First-principles data

the Sr-Au compound Sr2Au [Pnnm, No. 58] ((010)-plane biaxial strain: +2.4%) was studied in PET-MAD-S 1.6 (machine-learned potential), where its atomic volume equals 42.1 Å^3/atom.